DFT results

Formula	Space group	Method	Result
InIr₂Sr₂	C2/c, monoclinic	r²SCAN	elastic constant (C46) 1.6 GPa
Mn₃SnP₄O₁₆	Pm, monoclinic	r2SCAN+U	elastic constant (C11) 95.4 GPa; elastic constant (C12) 3.3 GPa; elastic constant (C13) 24.6 GPa; elastic constant (C22) 160 GPa; elastic constant (C23) -6.6 GPa; elastic constant (C33) 116 GPa
Ni₄La₂GeP₃	P4mm, tetragonal	r²SCAN	elastic constant (C11) 235 GPa; elastic constant (C12) 62.1 GPa; elastic constant (C13) 76.9 GPa; elastic constant (C33) 112 GPa; elastic constant (C44) 90.4 GPa; elastic constant (C66) 59.5 GPa
CrI3	C2/m	r2SCAN+U+rVV10	elastic constant (C46) -0.8 GPa